Calculated properties

With DFT-PBEsol, we obtain for BaPdBiO6 (space group P312) (in the BaPdSbO6 lattice) a lowest q = 0 optical phonon frequency ν$_{opt}$ (minus sign if imaginary) of 87.69 cm^-1. With PET-MAD-S 1.6 (machine-learned potential), we obtain for tetragonal Sr$_{2}$Zn$_{2}$BiSbF$_{2}$ (space group No. 99) a heat of formation of -1.94 eV atom⁻¹. With PET-OMat-S (machine-learned potential), we obtain for ZrTiZn4 (space group F-43m) a volume per atom of 16.0 Å³/atom. With PET-MAD-S 1.6 (machine-learned potential), we obtain for Ga2AlBP4 (space group P3m1) (+1.5% biaxial strain in the (10-10) plane) (remark: without LO-TO splitting) a highest optical phonon frequency at Γ of 674 cm^-1. Calculations on trigonal CdHg$_{2}$Zn$_{3}$Se$_{6}$ (space group No. 156) with DFT-HSE06 yield a calculated band gap of 0.72 eV. With AK13, we obtain for hexagonal KGaO$_{2}$ (space group No. 194) a calculated band gap of 4.91 eV. Calculations on orthorhombic Ir$_{2}$PdMg$_{3}$ (space group No. 65) with DFT-PBEsol (remark: without LO-TO splitting) yield a highest optical phonon frequency at Γ of 331 cm^-1. With DFT-r2SCAN, we obtain for trigonal NbVInC (space group No. 164) a basal-plane resistivity due to electron-phonon scattering at 300 K of 41.64 μΩ-cm, a phonon-limited electrical resistivity ρ$_{c}$ at 300 K of 146.5 μΩ-cm, an electron-phonon coupling strength λ of 0.567 and an electronic mean free path ℓ at 300 K of 3.206 nm. With DFT-HSE06, we obtain for GdFe2Si2 (space group I4/mmm) (remark: doubtful) a magnetization M of 1.26 μB per atom. Calculations on K2HgSe2 (space group I4/mmm) with DFT-PBEsol yield a lattice constant a of 4.703 Å, a unit-cell edge length c of 16.79 Å, a density ρ of 3.907 g/cc and a mean NN distance of 2.775 Å. With optB86b-vdW, we obtain for rhombohedral BeMg$_{3}$S$_{2}$Te$_{2}$ (space group No. 160) a reciprocal of the direction-averaged inverse hole effective mass of 0.457 m₀. Calculations on MgAgInSn (space group P3m1) with DFT-HSE06 (remark: without LO-TO splitting) yield a highest optical phonon frequency at Γ of 195 cm^-1. With DFT-r2SCAN, we obtain for K2CdSnS4 (space group I-4) (remark: without LO-TO splitting) a highest optical phonon frequency at Γ of 353 cm^-1. Calculations on tetragonal W$_{3}$Fe$_{5}$ (space group No. 123) (under 1.5 GPa pressure) with DFT-r2SCAN yield a lowest q = 0 optical phonon frequency ν$_{opt}$ (minus sign if imaginary) of 82.46 cm^-1. Calculations on monoclinic ScAl$_{3}$N$_{4}$ (space group No. 6) with DFT-PBEsol yield a direction-averaged optical dielectric constant of 5.271 and an isotropically averaged refractive index n(λ → ∞) of 2.296. With DFT-r2SCAN, we obtain for InCu (space group P63/mmc) (at 5 GPa) a volume per atom of 17.7 Å³/atom.